Computed values

HfZrO4 (space group Pc, no. 7), complex of lanthanum replacing zirconium and fluorine replacing oxygen, polar orthorhombic phase, Hf and Zr in alternate (001) planes, charge +1, spin 1/2, on the O site with 2 Hf and 1 Zr at a mean 2.11 Å, about C1 symmetry, nucleus: Zr with 7 O at 2.02 to 2.29 Å, 2.12 Å from the atom with the most spin / DFT-HSE06 (remark: a lower, rearranged state exists) / ⁹¹Zr quadrupole coupling constant CQ: 41.3 MHz / η_EFG: 0.68 / atomic spin population (Voronoi partitioning): -0.013 electrons / s-orbital spin population in the atom's PAW sphere: -0.003 electrons / d-orbital spin population in the atom's PAW sphere: -0.010 electrons
baddeleyite (ZrO2), niobium replacing zirconium, charge 0, spin 1/2, about C1 symmetry, nucleus: Zr with 7 O at 2.05 to 2.28 Å, 3.43 Å from the atom with the most spin / PBEsol on HSE06 geometries (remark: not checked against measurements) / ⁹¹Zr quadrupole coupling constant CQ: -22.3 MHz